| Crystal | Space group | System | Theory | Remark | Result | measured |
|---|---|---|---|---|---|---|
| NiAl | R-3m, No. 166 | -0.8% biaxial strain in the (0001) plane | EAM (force field) | - | energy relative to the unstrained cell 1.554 meV/atom; mean in-plane stress, positive in tension -2.601 GPa | - |
| InGa2N3 | P3m1 | - | DFT-PBEsol | - | shear modulus (Hill average) 79.30 GPa; Young's modulus (Hill average) 204.8 GPa; elastic constant C11 286.6 GPa; elastic constant C12 102.4 GPa; elastic constant C13 87.53 GPa | - |
| PbZnSSe | P3m1, No. 156 | - | AM05 | doubtful: it includes the strain energy of another functional's geometry | formation energy -0.46 eV per atom | - |
| HfTi3O8 | C2/m, No. 12 | +1.5% shear strain between [100] and [010] | GFN1-xTB (tight binding) | doubtful | electron effective mass 1.31 electron masses | - |
| CaHfH6 | C2/m, No. 12 | - | PET-MAD-S 1.6 (machine-learned potential) | - | formation energy -0.37 eV per atom | - |
| MgZnO2 | Cm, No. 8 | Cm order with 44% unlike pairs | rigid-ion Morse (force field) | - | energy relative to the Cm order with 56% unlike pairs 0.517 meV/atom | - |
| NiO | Fm-3m | +2% biaxial strain in the (001) plane, other dimensions held | DFT-PBEsol | not the ground state | magnetic moment 0.68 μB per atom | - |
| Sc3InN4 | P2_1/m, No. 11 | -1.5% uniaxial strain along [100] | DFT-PBE | - | hole mass (harmonic mean over directions) 0.562 m_e; energy relative to the unstrained cell 2.733 meV/atom; uniaxial stress, positive in tension -4.886 GPa | - |
| Na2TiMoO6 | P4/mmm, No. 123 | - | LAK | - | density of states within about 0.2 eV of the Fermi level 0.077 states/eV per atom | - |
| WMo3N4 | C2/m, No. 12 | - | PET-MAD-S 1.6 (machine-learned potential) | - | shear modulus (Hill average) 167.2 GPa; Young's modulus (Hill average) 424.5 GPa; Poisson's ratio (Hill average) 0.269; longitudinal speed of sound in a polycrystal 6.950 km/s; transverse speed of sound in a polycrystal 3.907 km/s; elastic Debye temperature 600.8 K | - |
| LaScF6 | P2/m | - | DFT-PBE | doubtful | electron effective mass 4.06 electron masses | - |
| RbAlF4 | Pmmn | - | PET-MAD-S 1.6 (machine-learned potential) | - | energy relative to the P4/mbm structure -1.64 meV/atom | - |
| Ba2FeCoO6 | Fm-3m, No. 225 | - | DFT-PBEsol | - | magnetic moment 0.62 μB per atom | - |
| wurtzite AlN | P63mc | -4.5% uniaxial strain along [11-20], other dimensions held | HSE06@PBE | - | calculated band gap 5.77 eV | unstrained AlN (2H, P63mc): band gap 6.2 eV (direct) |
| VMo7N8 | P3m1 | - | SevenNet-0 (machine-learned potential) | - | bulk modulus 349 GPa | - |
| MgPbZn2Te4 | P-4m2, No. 115 | - | DFT-HSE06 | - | calculated band gap 1.38 eV | - |
| MoSTe | P-3m1, No. 164 | - | DFT-HSE06 | - | calculated band gap 0.43 eV | - |
| Li2PdIn | F-43m, No. 216 | +2% uniaxial strain along [111] | DFT-PBEsol | doubtful: it includes the strain energy of another functional's geometry | energy relative to the unstrained cell 4.751 meV/atom | - |
| SrFe2P4O14 | P-1, No. 2 | -1.5% biaxial strain in the (001) plane | DFT-PBEsol | not the ground state | largest spin moment on one atom 4.077 μB; energy relative to the unstrained cell 2.843 meV/atom; mean in-plane stress, positive in tension -2.175 GPa | - |
| CdSnN2 | P-4m2, No. 115 | - | PBE+D3 | doubtful | elastic constant C44 66.92 GPa; Poisson's ratio (Hill average) 0.316; longitudinal speed of sound in a polycrystal 5.101 km/s; transverse speed of sound in a polycrystal 2.647 km/s; elastic Debye temperature 349.1 K | - |
| Pt6PbSi2 | P-6, No. 174 | - | SCAN | - | density of states within about 0.2 eV of the Fermi level 0.185 states/eV per atom | - |
| GaAlAs2 | P3m1, No. 156 | P3m1 order with 33% unlike pairs | DFT (LDA) | doubtful: it includes the strain energy of another functional's geometry | energy relative to the P3m1 order with 17% unlike pairs 1.024 meV/atom | - |
| LiTi3S6 | P-3m1, No. 164 | - | GFN1-xTB (tight binding) | doubtful: it relaxed to a cell whose proportions differ from the given one's by over 8% | lowest optical phonon at the zone centre (negative if imaginary) 17.91 cm⁻¹ | - |
| Ag6GeCrS8 | Pm, No. 6 | +1% biaxial strain in the (010) plane | PET-OMAD-S (machine-learned potential) | - | volume 21.2 Å³ per atom | - |
| Lu4CoSn8 | Pmm2, No. 25 | - | DFT-PBE | - | formation energy -0.43 eV per atom | - |
| RbAgCuBr4 | I-4m2, No. 119 | - | DFT-r2SCAN | - | density of states within about 0.4 eV of the Fermi level 0.193 states/eV per atom | - |
| In3Ga5N8 | Pm, No. 6 | +1% biaxial strain in the (001) plane | DFT-PBEsol | - | lattice constant a 5.432 Å; lattice constant b 6.679 Å; lattice constant c 5.710 Å; density 6.453 g/cm³; mean distance to the nearest neighbour 1.988 Å; shortest distance from In to its first shell of neighbours 2.116 Å | - |
| Li2Cu2NCl | Immm, No. 71 | +0.5% biaxial strain in the (010) plane | DFT-PBEsol | - | lattice constant a 4.005 Å; lattice constant b 8.332 Å; lattice constant c 11.48 Å; density 3.302 g/cm³; mean distance to the nearest neighbour 1.935 Å; shortest distance from Li to its first shell of neighbours 1.993 Å | - |
| Ti3Si | P4_2/n, No. 86 | - | DFT-r2SCAN | - | density 4.390 g/cm³; mean distance to the nearest neighbour 2.565 Å; lattice constant a 10.13 Å; lattice constant c 5.066 Å; mean distance from the Ti site to its first shell of neighbours 2.932 Å | a = 10.206, c = 5.069 Å (Ti3P type) |
| Pb2AsTaO6 | Fm-3m, No. 225 | - | DFT-PBE | - | hole mass (harmonic mean over directions) 0.316 m_e | - |
| Mn3ZnO4 | R-3m, No. 166 | - | DFT-PBE | - | density of states within about 0.2 eV of the Fermi level 0.416 states/eV per atom; spin polarisation near the Fermi level 56.72 %; largest spin moment on one atom 4.289 μB | - |
| Cd2ZnS2Se | Imm2, No. 44 | -1.6% biaxial strain in the (010) plane | DFT-PBE | - | energy relative to the unstrained cell 4.083 meV/atom; mean in-plane stress, positive in tension -1.472 GPa | - |